| compound | space group | case | method | remark | electron effective mass [m_e] |
|---|---|---|---|---|---|
| Ge3Si3N8 | C2 | +1.6% biaxial strain in the (001) plane | PBEsol | - | 0.35 |
| WBaO4 | I4_1/a | P = 6 GPa | PBE | - | 1.68 |
| SeICl | R-3 | - | PBEsol | - | 1.05 |
| Pb3Ti2SnO9 | Cm | - | PBE | doubtful | 0.90 |